formula	theory	reacting Ta-C bond length in reactant 1 [Å]	Mayer bond order of the reacting Ta-C bond in the first reactant	Hirshfeld partial charge on the Ta atom of the first reactant [e]	length of the reacting Si–Si bond in the second reactant [Å]	Mayer bond order of the reacting Si–Si bond in the second reactant	q_Hirshfeld(Si) at the reaction site in reactant 2 [e]
gas-phase formation of Ta(SiH3)(CH3)2Cl2 and SiH3CH3 from Ta(CH3)3Cl2 and Si2H6 by silylation	ωB97X-D3(BJ)	2.14	1.10	0.68	2.33	0.95	0.2